First-principles data

Compound & Space group & System & Method & Remark & Result \\
\hline
CHCC(ads) → CH(ads) + C2(ads) on C49-TiSi2(021) (Si termination, a < c < b) & - & - & r2SCAN+rVV10//rev-vdW-DF2 & the same calculation in rev-vdW-DF2 missed its lab check & activation barrier from the adsorbed reactant 1.68 eV \\
a-InGaZnO4 (low density, 4.75 g/cc) & - & O atom (neighbours Ga at 1.86 Å (which has 4 O), Zn at 1.99 Å (4 O), In at 2.13 Å (5 O); 1.7 Å from the defect) at an O vacancy (charge +2; the missing O was bonded to 1 In, 1 Ga and 1 Zn; nearest metals Zn at 2.0 Å, In at 2.3 Å, Ga at 2.9 Å, Zn at 3.2 Å and Ga at 3.3 Å) & LAK with a full core hole on r2SCAN geometries & such values missed their lab check; a learned potential made the glass & shift of the onset of the O K-edge absorption (relative to the same atom without the defect) 0.21 eV; shift of the centroid of the O K-edge absorption (relative to the same atom without the defect) -0.11 eV \\
second transition state in the aqueous cleavage of the Si-O bond of Si(OSiH3)2(NH2)-OSiH3 (a cluster model of silicon oxynitride) by H3PO4 & - & 3 further explicit waters, etchant at 1 mol/L, associative path; at this point: Si-O forms & B3LYP-D4/C-PCM & - & Si-O distance (bond to the leaving group) 1.683 Å; magnitude of the imaginary frequency 51 cm-1; Si-O distance (forming bond) 2.865 Å; angle between the forming bond and the bond to the leaving group 74 degrees \\
wurtzite GaN co-doped with Zn (8.33% of cation sites) and Ta (4.17% of cation sites) & - & 0 GPa, one Ga42Zn4Ta2N48 quasirandom supercell, spatially uniform +P to −P switching through P6_3/mmc & HSE06 on r2SCAN+rVV10 geometries & not checked against measurements & switching barrier 415.2 meV per formula unit \\
SiMeCl3 adsorbed on bare anatase TiO2(101) & - & molecular adsorbate, areal density 0.86 nm⁻² & r2SCAN+rVV10 & at best metastable, as a reacted form is lower in r2SCAN+rVV10 & net Bader charge on the adsorbate 0.05 e; vacuum level shift on adsorption -0.41 eV \\
2×1-reconstructed Si(100) slab with both atoms of every dimer singly Cl-terminated & - & surface Si atom (bonded to Cl and Si, and to 2 O of the adsorbate; 1.3 Å below the adsorbate-free surface's top heavy atom; one of 2 alike) beside reacted RuO4 (split into Ru (on Si) and 4 × O (on Si)), adsorbate coverage of 0.85 per nm² & r2SCAN ΔSCF on r2SCAN+rVV10 geometries & its lab check passed, but had no case like this; other products may be lower & core-level Si 2p3/2 binding energy (from the vacuum level of the adsorbate-free surface, calibrated to one measured line) 107.87 eV; core-level Si 2p3/2 binding-energy shift (relative to the substrate's own line) 2.95 eV; initial-state part of the Si 2p3/2 shift (relative to the substrate's own line) 2.02 eV; final-state (screening) part of the Si 2p3/2 shift (relative to the substrate's own line) 0.93 eV \\
surface reaction BN(CH3)2_ads → N(CH3)2_ads + B_ads on single-crystal Mo(321) & - & - & rev-vdW-DF2 & not checked against measurements & reaction energy (each species adsorbed separately) 0.11 eV \\
gas-phase electron–GaH(NH3) collision process yielding the Ga(NH3)⁺ fragment ion, a neutral H atom and 2 free electrons & - & - & r2SCAN-D4//ωB97X-D3(BJ) & not checked against measurements & thermochemical threshold energy at 0 K 7.88 eV \\
clean W(110) surface & - & MoCl5 adsorbed on a full inhibitor layer of (dimethylamino)dimethyl(octyl)silane (bound by SiMe2(nOct)(NMe2) → SiC11H26N* + CH3*; 1.3 per nm²), less one molecule per cell,, slab cell with a surface area of 1.48 nm² & transition-state theory on rev-vdW-DF2//r2SCAN+rVV10 & not checked against measurements; the inhibitors move aside, over an unknown barrier; with estimated vibrations & Arrhenius activation energy of molecular desorption (400 °C) 6.25 eV; log10 of the rate constant of molecular desorption in s⁻¹ (250 °C) -41.6; log10 of the rate constant of molecular desorption in s⁻¹ (400 °C) -28.1; log10 of the rate constant of molecular desorption in s⁻¹ (550 °C) -19.6 \\
α-cristobalite SiO2(101) with 4.9 single Si-OH groups per nm² & - & etch step (*NH)3SiF + H2O(g) → (*NH)2SiF(OH) + *NH2 (H2O breaking the Si-N back bond; NH in place of three of the site's O neighbours), A = 1.63 nm² per surface cell & HSE06-D3(BJ)//r2SCAN+rVV10 & r2SCAN+rVV10 missed its lab check on barriers & activation barrier (from the adsorbed state) 1.57 eV; transition-state energy (relative to the separated reactants) 0.87 eV; reverse barrier 0.85 eV \\
rock salt-type AlN:Ca,Si (4.17% Ca, 4.17% Si, relative to all cations) & - & σ = 0, single SQS configuration, Al44Ca2Si2N48 & r2SCAN & the same calculation in r2SCAN+rVV10 missed its lab check & energy relative to the wurtzite phase 392.0 meV per formula unit \\
Ru & P63/mmc & substitutional Hf & PBEsol + defect scattering theory & - & residual resistivity in the dilute limit (averaged over directions) 4.44 μΩ cm per at.% \\
the gas-phase ion-pair formation e⁻ + InCl2(OPh) → InCl(OPh)⁺ (rearranged) + Cl⁻ + e⁻ & - & - & PBE0-D3(BJ)//ωB97X-D3(BJ) & not checked against measurements & thermochemical threshold energy at 0 K 7.51 eV \\
splitting of chemisorbed CHNH into adsorbed CNH and a hydrogen adatom on Si-terminated Mo3Si(110) & - & - & r2SCAN+rVV10//rev-vdW-DF2 & the same calculation in rev-vdW-DF2 missed its lab check & activation barrier from the adsorbed reactant 1.20 eV \\
Pt_4/NH-TiN(111) (full NH layer on the next N sites) & - & lowest-energy structure found, unreacted with the surface & PBEsol & the same calculation in r2SCAN+rVV10 missed its lab check; rests on an intact structure that is metastable against reacting with the surface; the program warned about an electronic state; an idealized termination & binding energy per atom against free atoms (positive if bound) 4.10 eV \\
the reaction CH2CHCH2* → CH2CHCH* + H* on Ni/Si-terminated NiSi(111) & - & - & rev-vdW-DF2 & this method missed its lab check; the barrier may be too low, as DFT didn't follow the whole path & activation barrier from the adsorbed reactant 1.31 eV \\
amorphous indium gallium zinc oxide (In:Ga:Zn = 1:4:1 in atomic ratio) with interstitial oxygen & - & charge 0, as a peroxide ion, with O bonded to Ga at 1.92 Å, Ga at 1.95 Å, and O bonded to Ga at 2.03 Å, Zn at 2.06 Å & r2SCAN & a learned potential made the glass & O-O bond length 1.474 Å; highest harmonic wavenumber of the defect's atoms, with the host held 884 cm-1; mean Bader charge of that O -0.71 e \\
otherwise clean GaN(10-10) & - & band of the bend of NH bonded to three Ga (2 modes per cell) at the reacting site before the step H* + H* → H2(g) (at two bonded surface atoms (Ga-H and N-H)), A_cell = 1.3 nm² & PBEsol & not checked against measurements; rough, from few k-points & infrared intensity (per cell, summed over both in-plane directions) 230 km/mol \\
gas-phase dissociation GeF4(NMe3)⁺ (in loosely held pieces) → GeF3(NMe3) + F⁺ & - & - & ωB97M-V//ωB97X-D3(BJ) & not checked against measurements & dissociation energy at 0 K 14.13 eV \\
am-Al2O3 with 7.2 F per nm² of surface & - & reaction AlH2* + F* + SiH4(g) → AlH3* + SiH3F(g) at a top Al atom (originally bonded to 2 O and 2 F), A = 1.11 nm² per surface cell & RPBE//r2SCAN+rVV10 & not checked against measurements; a state may be metastable; one patch of a glass that a learned potential made; the surface is metastable, as it has a lower form & reaction energy of the ligand's uptake 1.06 eV \\
OSG network (SiCOH) of composition Si32C16O48H32 whose bridging units are 25% CH2 & - & reaction Si-O + NH3 → Si-NH2 + H-O of one molecule with one Si-O bond, one representative site, d(Si–O) = 1.62 Å, ∠Si–O–Si = 144°, attacked Si bound to 4 O, leaving O to 2 Si & transition-state theory on r2SCAN+rVV10 & not checked against measurements; the glass is a bond-switching model; may be several orders of magnitude too high; no tunnelling or back reaction & log10 of the rate constant in s⁻¹ (once the molecule is beside the bond, 25 °C) -22.9; log10 of the rate per bond in s⁻¹ (in equilibrium with the gas at 1 bar, 25 °C) -28.0 \\
polar o-phase (Pca21) HfO2 (101) film with 8 layers of metal ions and vacuum on both sides & - & polar axis ∥ c, 1 O removed and 1 NH put in instead at each surface of a 36 Å² cell & one-shot HSE06 on r2SCAN+rVV10 orbitals and geometries & not checked against measurements; it may have no barrier to the lower form; sensitive to the arrangement of H; only metastable; the k-mesh can miss a band edge & electron affinity (from the bulk band edge, polarization's positive face) -0.06 eV; electron affinity (from the bulk band edge, polarization's negative face) 1.80 eV \\
anatase-phase TiO2 with 1 Zn substituted for Ti and 1 O atom removed in a cell of 12 formula units & - & lowest-energy config. found, stress = 0, SG Cm & r2SCAN+rVV10 & not checked against measurements & share of O in the valence band edge 0.81; share of Zn in the valence band edge 0.12; share of Ti in the valence band edge 0.07; share of Ti in the conduction band edge 0.94; share of O in the conduction band edge 0.06 \\
carbon-doped oxide (SiCOH) with one CH3 for every three Si (amorphous Si30C10O55H30 model) & - & one HF molecule, diffusion bottleneck in a single cell, its center 1.83 Å from the closest atom of the guest-free glass, closest contact d(F–H) = 2.10 Å & PBE0-D3(BJ) on r2SCAN+rVV10 geometries & not checked against measurements; the glass is a bond-switching model; the gas only turns or shifts at the saddle; a lower path may be missing & barrier to permeation (highest point of the easiest path through the glass, relative to the free gas) -0.02 eV; barrier to diffusion (highest point of the easiest path through the glass, relative to the lowest site) 0.42 eV \\